Computed values

r2SCAN meta-GGA predicts that WFe4Ir (space group F-43m) has an abs(m_spin) on W (SOC) of 0.71 Bohr magnetons, an abs(m_spin) on Fe (SOC) of 2.50 Bohr magnetons, an abs(m_spin) on Ir (SOC) of 0.35 Bohr magnetons and a total spin moment (SOC included) of 9.15 μB per formula unit.

r2SCAN+rVV10 gives Tl2BaPaSe4 (space group P2/m) an abs(m_spin) on Pa (SOC) of 0.76 Bohr magnetons and a total spin moment (SOC included) of 0.91 μB per formula unit.

r2SCAN meta-GGA gives CoIrZnAl (space group F-43m) an abs(m_spin) on Co (SOC) of 1.23 Bohr magnetons.

r2SCAN meta-GGA predicts that HfZrMnCo (space group F-43m) has an abs(m_spin) on Mn (SOC) of 0.60 Bohr magnetons and an abs(m_spin) on Co (SOC) of 1.26 Bohr magnetons.

r2SCAN+rVV10 gives Cs2Ac2PaS6 (space group C2/m) an abs(m_spin) on Pa (SOC) of 0.83 Bohr magnetons and a total spin moment (SOC included) of 0.93 μB per formula unit.

r2SCAN+rVV10 gives UHIBr (space group R3m) an abs(m_spin) on U (SOC) of 2.21 Bohr magnetons.

r2SCAN+U predicts that PbCoPtO6 (space group P-31c) has an abs(m_spin) on Pt (SOC) of 0.17 Bohr magnetons and a total spin moment (SOC included) of 0.74 μB per formula unit.

r2SCAN+U predicts that Ba3Np2O7 (space group I4/mmm) has an abs(m_spin) on Np (SOC) of 2.45 Bohr magnetons.

r2SCAN+U gives RaCo(SO4)2 (space group P-1) an abs(m_spin) on Co (SOC) of 2.63 Bohr magnetons.

r2SCAN meta-GGA gives Na5Cm4Si4O17 (space group I-4) a Cm spin moment magnitude (with SOC) of 6.06 Bohr magnetons and a total spin moment (SOC included) of 26.30 μB per formula unit.

r2SCAN+U predicts that Ba2CrPuO6 (space group Fm-3m) has an abs(m_spin) on Cr (SOC) of 2.45 Bohr magnetons, an abs(m_spin) on Pu (SOC) of 2.51 Bohr magnetons and a total spin moment (SOC included) of 0.17 μB per formula unit.

r2SCAN meta-GGA gives CaTi2Sb2O (space group P4/mmm) an abs(m_spin) on Ti (SOC) of 0.45 Bohr magnetons.